Crystal; Symmetry; Case; Functional; Remark; Substitution energy [eV]
Ga4Se3S; Pmc2_1, #26; P-for-Se substitution (PSe) (site 3 of 3), 1 in every 12 substituted; r2SCAN+rVV10; -; 1.68
YGe2NbO8; I-4m2, #119; Bi-for-Ge substitution (BiGe) (site 1 of 2), 1 in every 6 substituted; DFT-PBEsol; doubtful; 4.28
CrMnFeGa; F-43m, #216; Cu-for-Mn substitution (CuMn), 1 in every 8 substituted; DFT-r2SCAN; doubtful: it includes the strain energy of another functional's geometry; 0.39
Sc3NbO; R-3m, #166; Ta-for-Nb substitution (TaNb), 1 in every 7 substituted; PET-MAD-S 1.6 (machine-learned potential); -; 0.25